The point defect F_S in tetragonal SrAu2S2 (I41/amd) was studied in r²SCAN+rVV10 with HSE06 band edges, where its zero phonon line (electron capture at charge +1) equals 1.37 eV, its relaxation energy (electron capture at charge +1) equals 0.82 eV, its mean phonon energy (electron capture at charge +1) equals 21 meV, its classical barrier to nonradiative capture (electron capture at charge +1) equals 0.09 eV, its emission peak if radiative (electron capture at charge +1) equals 0.55 eV and its emission width at 300 K (electron capture at charge +1) equals 0.50 eV. Within r²SCAN+rVV10, monoclinic Zr2TiSe6 (C2/m) is found to have a layer electron affinity of 5.38 eV, a layer thickness between outermost nuclei of 3.20 Å, a layer strain when freed of 0.0 %, a layer spacing in the crystal of 6.16 Å and a shortest contact between layers of 3.67 Å. Within DFT (r2SCAN), the (110) surface of CuMn2O4 (I41/amd) (ending in half a plane of Cu over 2 O) is found to have an outer atoms move out from slab middle (Cu) of -0.73 Å. Within DFT (r2SCAN), tetragonal Sr2NiPt3Al4(001) (P-4m2) (outermost layer half a plane of Sr, subsurface Al and, on the other side, outermost layer half a plane of Sr, subsurface Pt) is found to have a mean surface energy of 1.17 J/m² and a mean tensile surface stress averaged over directions of 1.3 N/m.